First-principles data

| Formula | Space group | Functional | Remark | E<sub>f</sub> [eV per atom] |
|---|---|---|---|---|
| GaAl | Aem2 | DFT (PBE) | - | 0.1 |
| WCrO<sub>6</sub> | Amm2 | SCAN | doubtful: it includes the strain energy of another functional's geometry | -1.9 |